DFT results

According to PBE0-D3(BJ)//ωB97X-D3(BJ), the gas-phase ion-pair formation e⁻ + Zr(NMe2)3(O2CH) → Zr(NMe2)3⁺ + O2CH⁻ + e⁻ (remark: not checked against measurements) has a thermochemical threshold at 0 K of 7.26 eV.

According to r²SCAN on HSE06 geometries, a substitutional Os impurity at the Hf site (OsHf) in monoclinic hafnium dioxide [P21/c] (charge -3, spin 1/2, about C1 symmetry, nucleus: O with 2 Hf at 2.02 to 2.13 Å and 1 Os at 2.09 Å, 2.09 Å from the atom with the most spin) (remark: this charge is never the stable one; in a test radical the isotropic part was over 25% off the all-electron value) has a ¹⁷O A_iso of 0.68 MHz and an axial component of the ¹⁷O hyperfine tensor, (A∥ − A_iso)/2 of -1.15 MHz.